| compound | space group | theory | remark | result |
|---|---|---|---|---|
| BaLa₂Ir | R3m | DFT (r2SCAN) | - | bulk modulus 22 GPa |
| Na3NbOF6 | P212121 | DFT (r2SCAN) | - | computed band gap 5.9 eV |
| Rb3TiCl6 | P-1 | r2SCAN+U+rVV10 shifted to the HSE06 gap | - | onset of direct absorption at 1 per μm 4.66 eV; computed onset above band gap 1.83 eV; onset of direct absorption at 10 per μm 4.94 eV; direct absorption at 589 nm 0.00 per μm; efficiency of an ideal solar cell 0.5 μm thick by direct absorption 0.3 % |
| Y2Fe2Si2B | C2/m | DFT (r2SCAN) | metallic, and in good metals electrons carry most of the heat | bulk over shear modulus 1.34; longitudinal sound speed 6.18 km/s; transverse sound speed 3.78 km/s; mean sound speed 4.18 km/s; Debye temperature 493 K; minimum lattice thermal conductivity 1.2 W/(m K) |